Simulation summary

r²SCAN predicts that the 24 In atoms in low-density a-InGaZnO4 (ρ = 5.53 g/cm³) (no defects, quench #2) (remark: not checked against measurements; a learned potential made the glass) has a standard deviation of the initial-state In 1s core-level shift across atoms of 0.19 eV, a most negative In 1s core-level binding-energy shift from the average (initial-state approximation) of -0.34 eV and a most positive initial-state In 1s chemical shift from the average binding energy of these indium atoms of 0.41 eV. r²SCAN predicts that the 18 In atoms in non-crystalline In-Zn oxide of metal composition In:Zn = 1:3 (no defects, quench #3) (remark: not checked against measurements; a learned potential made the glass) has a standard deviation of the initial-state In 1s core-level shift across atoms of 0.21 eV, a most negative In 1s core-level binding-energy shift from the average (initial-state approximation) of -0.39 eV and a most positive initial-state In 1s chemical shift from the average binding energy of these indium atoms of 0.43 eV.